Compound, Space group, Case, Method, Remark, Result
hydrogenated amorphous silicon carbide (SiC:H) with 42% H (modelled as Si40C44H60), -, "one CO molecule, at one cell's bottleneck, in a ring of 12 Si and 12 C atoms, centred 1.31 Å from the nearest atom of the undisturbed glass, closest contact C to H 2.06 Å", rev-vdW-DF2 on r²SCAN+rVV10 geometries, "not checked against measurements; the glass is a bond-switching model; for the intact gas, which may also react with the glass", "overall permeation barrier along the optimal minimum-energy path (MEP) through the glass, referenced to the isolated gas species 1.96 eV; activation energy for diffusion, from the most stable site to the top of the easiest path through the glass 1.61 eV"
a-Ga₂O₃, -, "Ga atom (neighbours O at 1.89, 1.89, 1.98 and 2.09 Å; H at 1.60 Å; nearest metal Ga at 2.85 Å; 1.6 Å from the defect) at an O vacancy holding one H (charge -1; as H on metal; the missing O was bonded to 3 Ga; nearest metals Ga at 1.7 Å, Ga at 1.8 Å, Ga at 2.5 Å, Ga at 3.0 Å and Ga at 3.7 Å)", HSE06 ΔSCF on r²SCAN geometries, "not checked against measurements; a learned potential made the glass; metals trap two of the electrons, and in HSE06 such forms are almost never as stable as charge +1; without the cell's charged background, about 0.2 eV higher per unit of positive charge", Ga 2p BE shift vs. mean Ga BE of the defect-free film -0.16 eV
In-Ga-O in the amorphous phase (In:Ga at. ratio 1:2), -, "O atom (bonded to 3 Ga at 1.86 to 1.93 Å), pristine structure from quench run 2", r2SCAN, such values missed their lab check; a learned potential made the glass, C_Q (e²qQ/h) of ¹⁷O 5.46 MHz; asymmetry parameter η of the electric field gradient tensor 0.47
ordered Ga₀.₁₂₅Al₀.₈₇₅N, Cm, "beryllium dopant on an aluminum site, ordered compound, not a random alloy, Wyckoff site 4b, 4 × N at d_avg = 1.89 Å", DD-RSH-CAM, this method missed its lab check on levels, "ZPL position for electron capture by a center of charge 0 4.32 eV; reorganisation energy λ for electron capture by a centre of charge 0 1.25 eV; ⟨ħω⟩ (e⁻ capture, initial q = 0) 64 meV; lower limit of the Huang-Rhys parameter for electron capture at q = 0 19.6; classical ΔE_b for nonradiative electron capture at charge 0 1.88 eV; free-to-bound emission peak (radiative electron capture, initial q = 0) 3.07 eV"